| Compound | Space group | Case | Method | Bulk modulus [GPa] | experiment |
|---|---|---|---|---|---|
| ordered Mg$_{0.5}$Zn$_{0.5}$GeO$_3$ | C2/c | - | MACE-MPA-0 (machine-learned potential) | 68 | - |
| ordered FeAl$_{0.75}$Ga$_{0.25}$Ge | I4mm | - | SevenNet-l3i5 (machine-learned potential) | 129 | - |
| SrAgI$_6$ | P-1 | - | PBEsol | 9 | - |
| SrCaNBr | P6$_3$mc | - | PBEsol | 55 | - |
| In$_3$BSbAs$_3$ | Amm2 | - | PET-OMat-S (machine-learned potential) | 54 | - |
| Rb$_4$HgP$_2$ | R-3m | - | HSE06 | 15 | - |
| CuAl$_5$ | C2/m | - | PET-OMAD-S (machine-learned potential) | 93 | - |
| otavite (CdCO$_3$) | R-3c | at 1.5 GPa | r²SCAN | 114 | CdCO3 (R-3c) at ambient pressure: bulk modulus 97 GPa |